Calculated properties

With r2SCAN, we obtain for the double perovskite Cs2NaInF6(110) surface (top layer 2 F, then Cs2NaInF2) a surface formation energy of 0.42 J m-2.